formula; symmetry; theory; remark; magnetic moment [μB/atom]; experiment
CaGdCo4As4; P4/mmm; DFT-r2SCAN; the magnetic order is undecided; 1.1; -
MnZnS2; P-4m2, No. 115; DFT-r2SCAN; -; 0.0; -
CeMgSbN; P4/nmm; DFT-r2SCAN; -; 0.0; -
Sc3Zn2SbS8; R-3m, No. 166; DFT-HSE06; -; 0.0; -
Ga4V2O11; P213; DFT-r2SCAN; -; 0.0; -
AlB2-type CaGa2; P6/mmm; DFT-r2SCAN; -; 0.0; -
indium monosulfide; P63/mmc, No. 194; HSE06+D3; -; 0.0; -
Cd3Ga2Si2As2P2S4; Pc; DFT-r2SCAN; -; 0.0; -
Se6S2; Fddd, No. 70; DFT-r2SCAN; -; 0.0; -
Fe3Si; Pm-3n; revTPSS; -; 1.6; Fe3Si (DO3, Fm-3m): saturation moment per atom 1.2 μB (extrapolated to 0 K)
CuGaAlF7; P-1; r2SCAN+D4; -; 0.0; -
Al2Cu8Si; C2/m, No. 12; DFT-r2SCAN; -; 0.0; -
InPF6; R-3; DFT-r2SCAN; -; 0.0; -
ZrNiAl2; Cmcm; r2SCAN+rVV10; -; 0.0; -
HgAg2O2; C2/m, No. 12; r2SCAN+rVV10; -; 0.0; -
Cu5Cs3O4; P21/c, No. 14; r2SCAN+U; -; 0.0; -